low-density amorphous structure of InGaZnO<sub>4</sub> at 5.24 grams per cubic centimetre, In atom (bonded to 5 O at 2.10 to 2.14 Å), defect-free, quenched sample 7 by LAK on r2SCAN geometries (remark: such values missed their lab check, which had only other elements; a learned potential made the glass) → ¹¹⁵In quadrupolar coupling constant C_Q 174 MHz